trigonal InGaPAs (#156); PET-OMat-S (machine-learned potential); mean atomic volume: 25.1 A^3/atom